| crystal | case | theory | remark | result |
|---|---|---|---|---|
| reaction SiHCl3* → SiHCl2* + Cl* on Si-terminated MnP-type RhSi(011) (axes b < a < c) precovered with 3.8 PF3 per nm² | surface cell area 1.58 nm² | r2SCAN+rVV10//rev-vdW-DF2 | the same calculation in rev-vdW-DF2 missed its lab check on clean surfaces' barriers; the clean surface's value is doubtful; it binds differently on the clean surface | ΔETS relative to the clean surface (gas-phase reference for both) 1.26 eV |
| fcc Rh Σ7(321)[-111] symmetric tilt GB with Ta solute | solute coverage 1.23 atoms/nm² | RPBE | the same calculation in r2SCAN missed its lab check | most negative segregation energy among the sites, from the most stable site in bulk Rh (negative = attractive) -0.05 eV |